First-principles data

InSSb3Te5 in Cm, #8 by DFT-HSE06 -> theoretical direct band gap 0.782 eV
intermetallic WNi4Pd2Zn in P-4m2, #115 by LAK -> near-Fermi-level density of states (DOS, window half-width ≈ 0.2 eV) 0.268 states/eV per atom
intermetallic Y3CoZn2 in P4/mmm, #123 by DFT-PBEsol -> spin polarization near the Fermi level -11.31 %, maximum local spin moment 0.732 μB, spin-orbit-induced magnetic anisotropy energy (positive for an easy axis) 0.006 meV atom⁻¹, K_MCA (> 0 for an easy axis) 0.049 MJ/m³, orbital magnetic moment of the most magnetic element 0.054 μB
Bi2In6PSb3 in Cm, #8 by DFT-HSE06 -> near-Fermi-level density of states (DOS, window half-width ≈ 0.4 eV) 0.053 states/eV per atom
Ni3Sn in Fm-3m by DFT-HSE06 -> near-Fermi-level density of states (DOS, window half-width ≈ 0.2 eV) 0.426 states/eV per atom, mean carrier speed at the Fermi energy 7.785 10⁵ m/s
Bi in I4/mmm by DFT-r2SCAN -> near-Fermi-level density of states (DOS, window half-width ≈ 0.2 eV) 0.639 states/eV per atom, mean carrier speed at the Fermi energy 13.84 10⁵ m/s
HfSTe in P3m1 by HSE06+D3(BJ) -> theoretical electronic band gap 0.3 eV
barium strontium zirconium oxide (BaSrZr2O6) in Imm2, #44, +2% uniaxial deformation along [100], cell otherwise fixed by rSCAN (remark: doubtful) -> hole effective mass (harmonic mean over directions) 2.415 mₑ
CsFO3PbSi in P-6m2, #187 by DFT-PBEsol -> lowest q = 0 optical phonon frequency ν_opt (minus sign if imaginary) -168.1 cm^-1
manganese gold copper nitride (Mn2AuCuN) in P4/mmm, #123 by DFT-PBEsol (remark: doubtful) -> spin-orbit-induced magnetic anisotropy energy (positive for an easy axis) 0.008 meV atom⁻¹, K_MCA (> 0 for an easy axis) 0.112 MJ/m³
intermetallic VCu8 in I4/mmm, #139, uniaxial strain ε = +3% along [001] by DFT-PBEsol (remark: not the ground state) -> near-Fermi-level density of states (DOS, window half-width ≈ 0.2 eV) 0.703 states/eV per atom, spin polarization near the Fermi level 36.85 %, maximum local spin moment 1.676 μB, energy relative to the unstrained structure 2.065 meV atom⁻¹, uniaxial stress (+ tensile, − compressive) 2.330 GPa
SSe6Sn4Te in P3m1, #156, uniaxial strain ε = +1.5% along [11-20] by rVV10 -> near-Fermi-level density of states (DOS, window half-width ≈ 0.4 eV) 0.256 states/eV per atom, energy relative to the unstrained structure 1.239 meV atom⁻¹, uniaxial stress (+ tensile, − compressive) 0.939 GPa
Hg4SeS3 in Cmmm by DFT-r2SCAN -> near-Fermi-level density of states (DOS, window half-width ≈ 0.2 eV) 0.441 states/eV per atom
intermetallic Co7Ni3 in C2/m, #12 by DFT-PBEsol -> near-Fermi-level density of states (DOS, window half-width ≈ 0.2 eV) 1.054 states/eV per atom, spin polarization near the Fermi level -70.05 %, maximum local spin moment 1.655 μB
PbBrCl (lead bromide chloride) in Cmmm, #65 by GLLB-SC -> hole effective mass (harmonic mean over directions) 1.080 mₑ
Al2FeIr2MnTi2 in P-4m2, #115 by DFT-PBEsol -> volume per atom 13 Å^3/atom
CsReCl6 in R-3m by DFT-PBEsol -> volume per atom 30 Å^3/atom
HfZrMoS6 in P-31c by r2SCAN+D3(BJ) (remark: doubtful: the cells may be in different spin or electronic states, so their differences needn't come from the stated change) -> near-Fermi-level density of states (DOS, window half-width ≈ 0.4 eV) 0.327 states/eV per atom, E − E(P312 ordering) -45.16 meV atom⁻¹
intermetallic Au8Li in I4/mmm, #139 by DFT-PBEsol -> lowest q = 0 optical phonon frequency ν_opt (minus sign if imaginary) 60.54 cm^-1
Al3CuLiNiZr3 in P-62c, #190, at 6 gigapascals by DFT-r2SCAN -> theoretical electronic band gap 0.0 eV
YGe in P63/mmc, started as NiAs type by optB88-vdW -> near-Fermi-level density of states (DOS, window half-width ≈ 0.2 eV) 0.913 states/eV per atom, mean carrier speed at the Fermi energy 3.807 10⁵ m/s, relative total energy (Cmcm phase taken as zero) 281.2 meV atom⁻¹
intermetallic Pt5Sn2 in P4/mmm, #123, uniaxial strain ε = -1% along [110] by PET-OMat-S (machine-learned potential) -> volume per atom 18 Å^3/atom
intermetallic Sr2PtZn in R3m, #160 by DFT-HSE06 -> near-Fermi-level density of states (DOS, window half-width ≈ 0.2 eV) 0.455 states/eV per atom
magnesium niobium oxide (Mg3Nb2O8) in C2/m, #12, uniaxial strain ε = -3% along [100] by MACE-MPA-0+D3(BJ) (machine-learned potential) -> volume per atom 12 Å^3/atom
magnesium gallium hafnium oxide (MgGa2HfO6) in R3, #146 by rSCAN -> electron band mass 0.38 mₑ
Nb3Ta7 in C2/m by PET-MAD-S 1.6 (machine-learned potential) -> ΔEf 0.0 eV atom⁻¹
vanadium chromium oxide (VCrO2) in R-3m, #166, all spins aligned parallel by DFT-PBEsol -> volume per atom 10 Å^3/atom
Sc2AuAl4Ge2 in I4/mmm by MS-B86bl (remark: doubtful: it includes the strain energy of another functional's geometry) -> ΔEf -0.5 eV atom⁻¹
intermetallic PtPdHgIn in Pmmm, #47, at 12 gigapascals by SCAN+rVV10 -> near-Fermi-level density of states (DOS, window half-width ≈ 0.2 eV) 0.394 states/eV per atom, mean carrier speed at the Fermi energy 7.261 10⁵ m/s
K2PbCd2Te4 in C2/m by DFT-r2SCAN -> volume per atom 36 Å^3/atom
BiP3Rh4S4 in P1, #1, P1 ordering, 42% unlike pairs by PET-OMAD-S+D3(BJ) (machine-learned potential) -> volume per atom 15 Å^3/atom
lithium tantalum selenide (Li3TaSe4) in I-42m, #121 by HSEsol -> theoretical direct band gap 3.362 eV